Calculated properties

Q: What does PBEsol give for BaFe$_2$PAs (space group #107) ((110) plane strained biaxially by -3%)?
A: The lattice parameter along the a axis is 3.808 Å, the unit-cell parameter c is 11.90 Å, the mass density is 6.840 g/cc, the average nearest-neighbor distance is 2.395 Å, the minimum distance from Ba to its nearest neighbors is 3.205 Å and the longest Ba bond length in the first coordination shell is 4.114 Å.

Task: estimate the PBE+U result for Ni3Zn5O8 (space group P3m1).
Answer: lattice parameter along the a axis 6.615 Å and unit-cell parameter c 5.192 Å

Q: What does rSCAN give for t-zirconium oxide?
A: The calculated direct band gap is 4.684 eV.
Experiment gives ZrO2 (tetragonal, P42/nmc) a smallest direct gap of 5.87 eV (film, nanostructure, 5 nm layers in Al2O3 nanolaminate, Al2O3 absorption subtracted, optical transmission and reflection).

Q: What does PW91 give for orthorhombic CoVTe4 (space group Cmmm)?
A: The average DOS within approximately ±0.2 eV of the Fermi level is 1.120 states/eV per atom.

Task: estimate the PBE result for ordered Hf$_{0.75}$Zr$_{0.25}$SiS (space group #107) ((100) plane strained biaxially by -0.8%) (remark: doubtful).
Answer: total energy per atom referenced to zero strain 1.983 meV per atom

Q: What does r2SCAN give for InNbCSn (space group #156) (pressurized to 0.5 GPa)?
A: The calculated VBM–CBM gap is 0.0 eV.

Task: estimate the PBE result for ordered Cd$_2$Sn$_{0.5}$Si$_{0.5}$O$_4$ (space group #216) (remark: without LO-TO splitting).
Answer: highest Γ-point phonon frequency 721 cm⁻¹

Task: estimate the PBE result for cuprite dicopper oxide.
Answer: lattice parameter along the a axis 4.309 Å, mass density 5.941 g/cc and average nearest-neighbor distance 1.866 Å
In the lab, Cu2O (Pn-3m) shows a = 4.26 Å (cubic) and a density of 6 g/cm³ (293 to 298 K).

Q: What does LDA give for PbMg$_2$SeTe$_2$ (space group #44) (remark: doubtful)?
A: The conduction-band effective mass is 0.29 mₑ.

Task: estimate the PBE result for EuPdPtAs2 (space group P4/nmm) (+1.5% biaxial strain in the (001) plane).
Answer: net spin moment 1.4 μB/atom

Q: What does PBE give for gadolinium bismuth oxide (Gd$_2$BiO$_2$) (space group #139)?
A: The net spin moment is 2.8 μB/atom.

Task: estimate the PBEsol result for ordered MgSe$_{0.8}$Te$_{0.2}$ (space group #44).
Answer: mass density 3.417 g/cc, average nearest-neighbor distance 2.590 Å, lattice parameter along the a axis 4.271 Å, cell length b 21.39 Å, unit-cell parameter c 6.010 Å and mean distance between the magnesium site and the 4 closest atoms 2.615 Å

Task: estimate the LDA result for InGaO3 (space group R3c) (on the lattice of BiGaO3).
Answer: G$_{VRH}$ 57.02 GPa, isotropic Young's modulus in the Voigt–Reuss–Hill (VRH) scheme 147.8 GPa, second-order elastic constant C$_{11}$ 236.9 GPa, second-order elastic constant C$_{12}$ 106.2 GPa and second-order elastic constant C$_{13}$ 57.41 GPa

Q: What does PBEsol give for a freestanding sheet of ordered Hf$_{0.75}$Zr$_{0.25}$Se$_2$ (uniaxially strained by +1.5% along a shortest lattice vector)?
A: The ionization potential (IP) is 5.6 eV.

Task: estimate the LDA result for lithium tantalum sulfide (LiTaS$_3$) (space group #38).
Answer: volume 22 A^3/atom

Q: What does PBEsol give for wurtzite MgS (space group P63mc)?
A: The lattice parameter along the a axis is 4.027 Å, the unit-cell parameter c is 6.418 Å, the mass density is 2.077 g/cc and the average nearest-neighbor distance is 2.445 Å.
When MgS (Fm-3m) is measured, the density is 2.68 g/cm³ (pycnometry).

Task: estimate the PBE+D4 result for zinc-blende GaSb (space group F-43m) (+2.4% biaxial strain in the (110) plane).
Answer: total energy per atom referenced to zero strain 11.46 meV per atom and average in-plane stress (σ$_{xx}$ + σ$_{yy}$)/2 (tensile > 0) 2.432 GPa

Task: estimate the PBEsol result for indium thallium aluminum arsenide (InTlAlAs$_3$) (space group #8).
Answer: ΔH$_f$ -0.1 eV/atom

Q: What does PBE+D3(BJ) give for zinc tin nitride (ZnSnN$_2$) (space group #187)?
A: The ΔH$_f$ is 0.7 eV/atom.

Task: estimate the PBE result for intermetallic RuCo$_4$Cu (space group #12) (under uniaxial strain of +2.4% in the [100] direction).
Answer: average DOS within approximately ±0.2 eV of the Fermi level 1.274 states/eV per atom, near-E$_F$ spin polarization -34.88 %, maximum local spin moment 1.565 μ_B, total energy per atom referenced to zero strain 5.664 meV per atom and σ$_{uniaxial}$ (tensile > 0) 6.251 GPa

Task: estimate the r²SCAN0 result for YScAlN3 (space group Imm2).
Answer: calculated direct band gap 3.326 eV

Q: What does vdW-DF-cx give for VSSe (space group #187) (spin-polarized, FM)?
A: The ΔH$_f$ is -0.9 eV/atom.

Q: What does PET-MAD-S 1.6 (machine-learned potential) give for ordered Ta$_{0.5}$Nb$_{0.5}$P (space group #8)?
A: The ΔH$_f$ is -0.8 eV/atom.

Task: estimate the PET-OMat-S (machine-learned potential) result for CaVAsBr (space group #25).
Answer: ΔH$_f$ -0.6 eV/atom